Simulation summary

In$_4$P$_2$AsSb (space group Pm)
functional: PET-OMat-S+D3(BJ) (machine-learned potential)
compression modulus: 53 GPa